First-principles data

- the aqueous oxidation of the Ge-Ge bond of GeH-Ge at a corner of a ten-atom cage cut from germanium and capped with H, as on a (111) face (a cluster model of germanium) by HO2⁻, 3 further explicit waters, etchant at 1 mol/L, multistep oxidation: PBE0-D3(BJ)/SMD//B3LYP-D4 (remark: this method missed its lab check; ωB97M-V's barriers for Ge and SiGe are far above those from measured etch rates) Gibbs energy barrier at 25 °C (largest rise from the reactants or any minimum reached first) 108.7 kJ/mol, log10 of the Eyring rate per bond in s⁻¹ (25 °C, 1 mol/L of etchant) -6.3
- carbon on the oxygen site with added hydrogen near the interface of a-Al2O3 on a-InGa3Zn2O8, 1.0 Å from interface 1 on the amorphous InGa3Zn2O8 side: r2SCAN (remark: one site in one model; includes a wider rearrangement of the stack; the passivant doesn't stay bonded at the defect; its depth differs with its charge; not checked against measurements) binding energy (positive if bound) relative to a free H atom (charge +2 before and after) 2.65 eV
- the reaction cyclo[CCCHCHCH]* → CCHCHCHC* on Rh(100): rev-vdW-DF2 (remark: this method missed its lab check) activation barrier from the adsorbed reactant 0.91 eV
- polar orthorhombic (Pca21) Hf0.5Zr0.5O2, biaxially strained (-3%) (101) film, single Hf16Zr16O64 SQS, coherent polarization reversal through the tetragonal structure: r²SCAN+rVV10 volume per cation site (at the transition state) 32.72 Å³, theoretical band gap (at the transition state) 4.85 eV
- bixbyite yttrium oxide, vacancy–N complex (Vac_O–N_O), charge 0, spin 1/2, about C1 symmetry, nucleus: Y with 5 O at 2.22 to 2.30 Å, with the most spin: DD-PBE0 on HSE06 geometries (remark: hardly checked against measurements for such a metal; the orbital term is left out, and may be large; the isotropic part lacks core polarization) isotropic ⁸⁹Y hyperfine coupling a -71.8 MHz, axial ⁸⁹Y hyperfine coupling b (A∥ = a + 2b) -6.63 MHz
- Ga dangling bond (backed by three N) with the Ga replaced by Ge, near the interface of Si3N4 on the polar faces of GaN, 0.6 Å from the Si3N4/Ga-face GaN(0001) interface (interface 1), on the GaN side: HISS (remark: one site in one model; a hybrid's energy for a metal is a doubtful reference; not checked against measurements) passivation reaction energy (negative if exothermic) exchanging atoms with Ge and α-Ga (Fermi level at mid-gap of GaN) 1.13 eV
- gaseous TaCl5(OH2), name: aquapentachlorotantalum: binary-encounter-Bethe (BEB) theory on G0W0 levels//ωB97X-D3(BJ) (remark: not checked against measurements) peak total electron-impact ionization cross section 24.1 Å², electron energy at the peak of the ionization cross section 70 eV
- B(CH3)3 + CH3SH → B(CH3)2(SCH3) + CH4 (gas-phase protonolysis): transition-state theory with Eckart tunneling on CCSD(T)//ωB97X-D3(BJ) (remark: the same calculation in ωB97M-V missed its lab check on rates) log10 of the rate constant in cm³ molecule⁻¹ s⁻¹ (100 °C, high-pressure limit) -27.4, log10 of the rate constant in cm³ molecule⁻¹ s⁻¹ (200 °C, high-pressure limit) -24.7, log10 of the rate constant in cm³ molecule⁻¹ s⁻¹ (300 °C, high-pressure limit) -22.9, log10 of the rate constant in cm³ molecule⁻¹ s⁻¹ (400 °C, high-pressure limit) -21.6
- 3C-silicon carbide, Ag substitutional on Si (Ag_Si), 3C polytype, charge -2, spin 1/2, about C3v symmetry, nucleus: Si with 4 C at 1.82 to 1.90 Å, 4.97 Å from the atom with the most spin, mean of 3 alike: HSE06 net spin on the atom (in its Voronoi cell) 0.013 electrons, net p spin on the atom (in its PAW sphere) 0.001 electrons, net d spin on the atom (in its PAW sphere) 0.005 electrons
- HCHO adsorbed on Mo(110) precovered with 1.1 PhMe per nm², slab area 1.75 × 10⁻¹⁴ cm² per cell: RPBE//rev-vdW-DF2 (remark: the same calculation in rev-vdW-DF2 missed its lab check on clean surfaces) adsorption energy (negative if bound) -1.56 eV
- the reaction Ir(CH2CHCH)(CO)3* → Ir(CO)3* + CH2CHCH* on Ir(211): harmonic transition-state theory on r²SCAN+rVV10//rev-vdW-DF2 (remark: the same calculation in rev-vdW-DF2 missed its lab check on barriers) log10 of the forward rate constant in s⁻¹ (200 °C) 10.1, log10 of the forward rate constant in s⁻¹ (300 °C) 10.6, log10 of the forward rate constant in s⁻¹ (400 °C) 10.9, log10 of the backward rate constant in s⁻¹ (300 °C, per site at unit coverages) -4.4
- alpha-germanium, Bi–vacancy pair (E center) (Vac_Ge–Bi_Ge), at the measured lattice, charge -2, spin 1/2, about Cs symmetry, nucleus: Ge with 4 Ge at 2.46 to 2.52 Å, 2.52 Å from the atom with the most spin, mean of 2 alike: DD-PBE0 on HSE06 geometries (remark: probably depends on the cell's size; sensitive to the k-mesh) net spin on the atom (in its Voronoi cell) 0.048 electrons
- amorphous CaMgSi2O6, reaction Si-O + NH3 → Si-NH2 + H-O of one molecule with one Si-O bond, lowest found in a search over such bonds: PBE0-D3(BJ) on r²SCAN+rVV10 geometries (remark: barely checked against measurements; a learned potential made the glass; probably about 0.2 eV too low, to judge by coupled cluster on molecules; the search is unsure in glasses with a metal) transition-state energy (relative to the free gas and the empty glass) 1.06 eV
- amorphous In-Zn oxide (In:Zn = 5:1), O atom (bonded to 3 In; 2.65 Å from the defect) at an O vacancy holding one H (charge +1; as H on metal; the missing O was bonded to 3 In; nearest metals In at 1.9 Å, In at 2.0 Å, In at 2.1 Å, Zn at 3.5 Å and In at 3.5 Å): LAK on r²SCAN geometries (remark: such values missed their lab check; a learned potential made the glass) quadrupole coupling C_Q of ¹⁷O 5.62 MHz
- Ga2O3 in the amorphous state, Ga atom (bonded to 5 O; 3.72 Å from the defect) at an O vacancy (charge +2; the missing O was bonded to 2 Ga; nearest metals Ga at 2.5 Å, Ga at 2.9 Å, Ga at 3.2 Å, Ga at 3.4 Å and Ga at 3.6 Å): LAK on r²SCAN geometries (remark: such values missed their lab check; a learned potential made the glass; includes a lasting rearrangement of the glass; the sign means little, as η is near 1) quadrupole coupling C_Q of ⁷¹Ga -19.3 MHz
- the reaction Ti(cyclo[CCHCHCHCH])Cl3* → TiCl3* + cyclo[CCHCHCHCH]* on Si/Ti-terminated Ti5Si3(0001): r²SCAN+rVV10//rev-vdW-DF2 (remark: the same calculation in rev-vdW-DF2 missed its lab check; a bond is so stretched that an adsorbate may be little more than its pieces; run without spin, with rev-vdW-DF2's change with spin added; the program warned about an electronic state) activation barrier from the adsorbed reactant 0.39 eV
- product complex of the gas-phase ligand exchange SiF4 + Al(N(CH3)2)3 → SiF3N(CH3)2 + Al(N(CH3)2)2F, calculated as a singlet: ωB97M-V//ωB97X-D3(BJ) (remark: not checked against measurements) enthalpy at 298 K relative to the separated reactants -154.9 kJ/mol
- B4 zinc oxide, Li–Cu complex (Li_Zn–Cu_Zn), charge 0, spin 1, about Cs symmetry, nucleus: Cu with 4 O at 1.85 to 1.92 Å, part of the defect and with the most spin: r²SCAN on HSE06 geometries (remark: transition-metal guests' couplings missed their lab check; much of the isotropic part may be the PAW potential's error; the orbital term is left out, and may be large) isotropic ⁶³Cu hyperfine coupling a -193 MHz
- aqueous conversion of [Si(C9H6NO)(OH)4]⁻ (trigonal bipyramidal, singlet, ligand bound by 1 phenolic O) to [SiO(C9H6NO)(OH)2]⁻ (tetrahedral, singlet, ligand bound by 1 phenolic O), balanced by liquid water; ligand, in any protonation state: 8-hydroxyquinolinate: ωB97M-V/SMD//B3LYP-D4 with no outer waters (remark: not checked against measurements) standard Gibbs energy change at 25 °C -1.3 kJ/mol
- freestanding anatase (I41/amd) TiO2 (101) slab with 4 cation layers, 2×1 cell with per-face substitution 1 × (3 O ⟶ 2 N), 39 Å² cell area: HSE06 on r²SCAN+rVV10 geometries (remark: not checked against measurements) surface energy (mean of both faces, relative to the crystal and free NH3 and H2O at 0 K) 2.54 J/m2, energy change from the bare film (per 3 O replaced by 2 N, taking up NH3 and giving off H2O, negative if favorable) 4.719 eV, magnitude of the difference between its faces' vacuum levels 0.00 eV, change in ionisation energy from the bare film (from the bulk band edge, mean of both faces) -1.03 eV
- reaction Al(N(CH3)2)* → Al* + N(CH3)2* on Al/Cu-terminated θ-CuAl2(101): harmonic transition-state theory on rev-vdW-DF2 (remark: this method missed its lab check on barriers) log10 of the forward rate constant in s⁻¹ (200 °C) 7.9, log10 of the forward rate constant in s⁻¹ (300 °C) 8.8, log10 of the forward rate constant in s⁻¹ (400 °C) 9.5, log10 of the backward rate constant in s⁻¹ (300 °C, per site at unit coverages) 8.5
- amorphous indium-gallium oxide (1:2 In:Ga), O atom (bonded to 2 In and 1 Ga at 1.91 to 2.16 Å), defect-free, melt-quenched sample 5: r²SCAN with semicore states (remark: such values missed their lab check; a learned potential made the glass) quadrupole coupling C_Q of ¹⁷O 5.90 MHz
- the transition state of the gas-phase reaction Hf(MeCp)2(CH3)2 + SiF(OH)(OSiH3)2 → Hf(OSiF(OSiH3)2)(MeCp)2(CH3) + CH4, singlet path; second reactant: a molecular model of a silanol beside a fluoride; surface modeled: silica: ωB97X-D3(BJ) H-C distance (forming bond) 1.60 Å, H-C Mayer bond order (forming bond) 0.24
- surface reaction ZrI4* + SiI3* → ZrI3* + SiI4* on the Si-terminated ZrSi2(021) surface (axes c < a < b): RPBE//rev-vdW-DF2 (remark: this method puts whole depositions too far uphill) reaction energy (each species adsorbed separately) 0.51 eV
- hexagonal aluminum nitride (AlN) in P63mc, cleavage fracture on a (10-10) plane decorated with Si_N substitutional defects, hexagonal wurtzite, silicon sheet concentration 1.62 atoms per nm² or 1 for every 4 primitive 2D cells, uncharged cell, split between atomic planes spaced 1.79 Å, each surface exposing both Al and N: r²SCAN+rVV10 on r²SCAN geometries (remark: not checked against measurements) change in the rigid work of separation per Si atom (from the pure crystal's) -3.25 eV, peak traction (in rigid separation, estimated at r2SCAN's peak opening) 40.6 GPa, relative change in the peak traction (from the pure crystal's, estimated at r2SCAN's peak opening) -10.5 %
- HfSiO4 in I41/amd, Al on Si's site next to Si on Hf's site, charge -2, spin 1/2, about C1 symmetry, nucleus: Al with 4 O at 1.72 to 1.75 Å, part of the defect, 3.34 Å from the atom with the most spin: r²SCAN on HSE06 geometries (remark: the isotropic part lacks core polarization) isotropic ²⁷Al hyperfine coupling a 1.23 MHz, axial ²⁷Al hyperfine coupling b (A∥ = a + 2b) 0.62 MHz
- (Ca, Sn) co-doped layered hexagonal GaN with 25% Ca and 25% Sn on the cation sites, layers held flat, stress-free, Ga24Ca12Sn12N48 SQS supercell, one configuration: HSE06 on r²SCAN+rVV10 geometries (remark: not checked against measurements) energy relative to the wurtzite phase 249.3 meV per formula unit
- a-InGaZnO4 (6.9 OH/nm²), band of the bend of OH bonded to Ga and In (mixed with the bend of OH bonded to two Zn; the 3rd highest in wavenumber of 4 such; one mode per cell) at the reacting site after the step O-H* + O-WF5* → (O)2WF4* + HF (earlier: WF6 binds at O-H and loses F as HF), computational cell 1.2 nm² in area: r²SCAN+rVV10 (remark: such values missed their lab check in r2SCAN+rVV10; one small patch, and a learned potential made the glass; the product may have lower forms) harmonic wavenumber 889 cm-1, harmonic wavenumber with D in place of H 642 cm-1
- F-doped 2H-WS2 (P63/mmc, 6.25% of S sites substituted, 2.3×10²¹ cm⁻³), bulk vdW solid, neutral dopant array, undoped-host lattice parameters from r2SCAN+rVV10, site point group m, SOC off: r²SCAN on r²SCAN+rVV10 geometries (remark: not checked against measurements; another form is close in energy, and other methods may prefer it) shift on doping of the fourth-lowest level into which the conduction band edge splits (majority spin) 0.259 eV, spectral weight of the fourth-lowest level into which the conduction band edge splits (majority spin) 20 %
- alpha-quartz silica, O–S complex (O_i–S_O), charge +1, spin 1/2, about C1 symmetry, nucleus: S with 1 O at 1.57 Å and 1 Si at 2.17 Å, part of the defect and with the most spin: PBEsol on HSE06 geometries net spin on the atom (in its Voronoi cell) 0.624 electrons
- amorphous In-Ga-Zn oxide (In:Ga:Zn = 1:2:1), O atom (bonded to 1 In and 2 Ga; 2.71 Å from the defect) at an O vacancy (charge +2; the missing O was bonded to 2 In, 1 Ga and 1 Zn; nearest metals In at 2.3 Å, In at 2.5 Å, Ga at 2.5 Å, Zn at 2.5 Å and In at 3.3 Å): HSE06 on r²SCAN geometries (remark: such values missed their lab check; a learned potential made the glass) quadrupole coupling C_Q of ¹⁷O 6.00 MHz
- the reaction AlCl3* → AlCl2* + Cl* on Al-terminated Al3Ta(110) precovered with 5.7 I per nm², 1.4 nm² cell: RPBE//rev-vdW-DF2 activation barrier from the adsorbed reactant 0.90 eV